Calculated properties

At the AMSET (on r²SCAN's bands) level, h-YInO$_3$ shows a mobility of holes in the photodiode of 8.1 cm²/(V s).
At the r²SCAN+U level, orthorhombic FeAlTiO$_5$ (space group Cmc2$_1$) shows a shear modulus of 86 GPa and a Young's modulus of 226 GPa.
According to r2SCAN meta-GGA, tetragonal MgFe$_4$ (space group I4/m) has a bulk modulus of 115 GPa.
At the r²SCAN+rVV10 level, orthorhombic Zn(C$_2$H$_5$N$_5$)(CO$_3$) (space group Pna2$_1$) shows a shear modulus of 8 GPa and a Young's modulus of 22 GPa.
According to r2SCAN meta-GGA, the (101) face of tetragonal Ru$_3$Si (space group P4/mmm) has a surface energy of 2.56 J/m2.
At the linear response in r²SCAN level, Mo2Ga2C (space group P63/mmc) shows an electron-phonon coupling λ in r2SCAN of 0.30.
According to r2SCAN meta-GGA, tetragonal Ga$_2$SnTe (space group I$\bar{4}$2d) has a density of 5.35 g/cm³, an energy above competing phases of 36 meV/atom and a cohesive energy of 2.99 eV/atom.
At the r²SCAN+rVV10 level, tetragonal Hg$_2$GeSe$_4$ (space group I$\bar{4}$) shows a lattice thermal conductivity along a at 300 K by the Boltzmann equation in r2SCAN of 1.19 W/(m K), a lattice thermal conductivity along b at 300 K by the Boltzmann equation in r2SCAN of 1.19 W/(m K), a lattice thermal conductivity along c at 300 K by the Boltzmann equation in r2SCAN of 0.88 W/(m K), a free path beyond which half of the heat is carried at 300 K by the Boltzmann equation in r2SCAN of 59.2 nm, a mean lattice thermal conductivity with one isotope of each element at 300 K by the Boltzmann equation in r2SCAN of 1.10 W/(m K) and a share of the heat-carrying phonons' scattering that is by four-phonon collisions at 300 K by the Boltzmann equation in r2SCAN of 18.5 %.
At the r2SCAN meta-GGA level, rhombohedral Sc$_4$HfN$_5$ (space group R$\bar{3}$m) shows a net magnetic moment of 0.00 μB/atom.
At the HSE06 with spin-orbit coupling where it matters, at 300 K level, rhombohedral InGeTe$_3$ (space group R$\bar{3}$) (carriers: electrons) shows a density-of-states mass of the electrons in HSE06 of 0.16 mₑ.
According to r2SCAN meta-GGA, the (30$\bar{3}$1) face of hexagonal CaAg$_2$Al$_3$ (space group P6/mmm) has a surface energy of 1.10 J/m2.
At the strained cells' levels (r²SCAN, without spin-orbit coupling) level, triclinic ordered CuIn$_{0.5}$Al$_{0.5}$Se$_{0.5}$S$_{1.5}$ (space group P1) shows a holes' deformation potential of 1.0 eV.
According to HSE06, on the structure from r²SCAN+rVV10, of the electrons alone, at long wavelengths, orthorhombic BaB$_2$Se$_6$ (space group Cmce) has a birefringence in HSE06 of 0.168 and a refractive index in HSE06 of 2.372.
At the r2SCAN meta-GGA level, the (001) face of tetragonal Ca$_3$SnTe$_4$ (space group P4/mmm) shows a surface energy of 0.28 J/m2.
According to r²SCAN+rVV10, fluorite-type RaF$_2$ has a shear modulus of 22 GPa and a Young's modulus of 59 GPa.
According to r2SCAN meta-GGA, 3R-YCuO$_2$ has a density of 5.00 g/cm³, an energy above competing phases of 21 meV/atom and a cohesive energy of 6.02 eV/atom.
At the Boltzmann equation in r²SCAN level, monoclinic Cu$_2$CdSiTe$_2$Se$_2$ (space group C2) (temperature: 300) shows a mean lattice thermal conductivity at 300 K by the Boltzmann equation in r2SCAN of 3.35 W/(m K), a lattice thermal conductivity in its worst direction at 300 K by the Boltzmann equation in r2SCAN of 3.01 W/(m K), a ratio of the best direction's lattice thermal conductivity to the worst's at 300 K by the Boltzmann equation in r2SCAN of 1.17, a mean width of the phonons, as a share of their frequency, at 300 K by the Boltzmann equation in r2SCAN of 2.56 % and a share of the lattice thermal conductivity that is tunnelling between modes at 300 K by the Boltzmann equation in r2SCAN of 2.54 %.
At the derived from displacements and Berry phases for the dielectric response (r²SCAN+U) level, delafossite CuFeO2 (space group R-3m) shows a lowest polar vibration of 123 cm⁻¹.
According to r²SCAN+U, the (001) face of orthorhombic Mo$_2$O$_4$(P$_2$O$_7$) (space group Pnma) has a surface energy of 0.18 J/m2.
At the r2SCAN meta-GGA level, cubic CaSc$_3$AsSe$_3$ (space group Pm$\bar{3}$m) shows a resistivity times mean free path of 16.9 10⁻¹⁶ Ω m², a resistivity times mean free path, along the best axis of 16.9 10⁻¹⁶ Ω m², a resistivity times mean free path, along the worst axis of 16.9 10⁻¹⁶ Ω m² and a spin polarisation of the current, negative for the minority spin of 0.00 %.
At the Boltzmann equation in the hybrid HSE06 level, LaAgO2 (space group R-3m) shows a share of the lattice thermal conductivity that is tunnelling between modes at 300 K by the Boltzmann equation in HSE06 of 0.88 %, a ratio of the best direction's lattice thermal conductivity to the worst's at 300 K by the Boltzmann equation in HSE06 of 1.53, a lattice thermal conductivity in its worst direction at 300 K by the Boltzmann equation in HSE06 of 11.92 W/(m K), a mean width of the phonons, as a share of their frequency, at 300 K by the Boltzmann equation in HSE06 of 2.31 % and a mean lattice thermal conductivity in HSE06 at 300 K of 14.03 W/(m K).
According to r²SCAN+rVV10, monoclinic ordered CdSnSb$_{1.5}$P$_{0.5}$ (space group C2) (remark: without scattering by electrons) has a lattice thermal conductivity along a at 300 K by the Boltzmann equation in r2SCAN of 4.37 W/(m K), a lattice thermal conductivity along b at 300 K by the Boltzmann equation in r2SCAN of 4.47 W/(m K), a lattice thermal conductivity along c at 300 K by the Boltzmann equation in r2SCAN of 4.32 W/(m K), a mean lattice thermal conductivity with one isotope of each element at 300 K by the Boltzmann equation in r2SCAN of 4.42 W/(m K) and a lattice thermal conductivity in its best direction at 300 K by the Boltzmann equation in r2SCAN of 4.47 W/(m K).
According to r²SCAN+rVV10, Sm(CO3)(OH) (space group P212121) has a shear modulus of 47 GPa and a Young's modulus of 119 GPa.
At the HSE06 hybrid DFT level, Cs2Ce2Te5 (space group Cmce) shows a calculated least direct gap of 0.77 eV.